Simulation summary

crystal  symmetry  system  functional  DOS near EF (about ±0.4 eV) [states/eV per atom]
Zr2TaNbN4  Cm  1 + 1 superlattice  WC  0.350